Calculated properties

- sodium metaborate (NaBO2) (No. 9): r²SCAN electron effective mass 0.60 m_e
- ScIn2N3 (P3m1): r²SCAN electron effective mass 0.16 m_e
- zinc carbodiimide (ZnCN2) (No. 166): mBEEF electron effective mass 0.64 m_e
- MgCd2STe2 (I-4m2): rSCAN electron effective mass 0.16 m_e
- Cd4 Hg1 S1 Se4 (No. 160): HSE12s electron effective mass 0.10 m_e
- Br6 Li2 Na1 Sb1 (No. 148): r²SCAN electron effective mass 0.94 m_e
- Al4 Cd1 P4 Se1 (No. 160): BEEF-vdW electron effective mass 0.37 m_e
- barium hafnium sulfide (BaHfS3) (No. 12): r²SCAN electron effective mass 0.32 m_e
- Ba1 O8 Sr1 Y4 (No. 216): PBEsol electron effective mass 0.44 m_e
- ordered Sc0.2Ga0.8N (No. 119): MS0 electron effective mass 0.20 m_e
- Ag1 S1 Se1 Y1 (No. 160): PBEsol electron effective mass 1.03 m_e
- Ca1 Cd1 Cs2 P2 (No. 115): N12 electron effective mass 0.20 m_e
- Ca1 O6 W1 Zn2 (No. 146): r²SCAN (remark: doubtful) electron effective mass 1.63 m_e
- Mg4 Rb1 Sb3 (No. 123): MS2 electron effective mass 0.38 m_e
- Al4 Br4 S2 Se1 Te1 (No. 1): LDA (remark: doubtful) electron effective mass 0.47 m_e
- Al1 As2 In2 P1 (No. 156): r²SCAN electron effective mass 0.07 m_e
- Al2 Ru1 Ti1 (No. 216): TASK electron effective mass 0.48 m_e
- Ag2 Br1 Cl5 Na4 (No. 65): mBEEF electron effective mass 0.41 m_e
- Ga1 N4 Sc2 Y1 (No. 65): PBEsol electron effective mass 0.21 m_e
- ordered Sc0.5In0.5N (No. 129): LDA electron effective mass 0.29 m_e
- Be1 S2 Zn1 (No. 31): r²SCAN electron effective mass 0.39 m_e
- B1 In1 N2 (No. 115): PBEsol electron effective mass 0.16 m_e
- As4 Cd2 Ge1 Si1 (No. 82): r²SCAN electron effective mass 0.05 m_e
- Cs1 K1 Li2 S4 Sn2 (No. 8): PBEsol electron effective mass 0.35 m_e